Calculated properties

When a GeSiH2Cl2(301) slab (space group Pmmn) is calculated with r2SCAN meta-GGA (remark: perhaps lowered by a distortion), the surface energy is 0.01 J/m².

When the (11-20) surface of WSe (space group P63/m) is calculated with r2SCAN meta-GGA, the surface energy is 0.05 J/m².